Cd3Zn3SeTe5 (P3m1, no. 156), at 2 GPa / DFT (PBEsol) / atomic volume: 28.8 Å³ per atom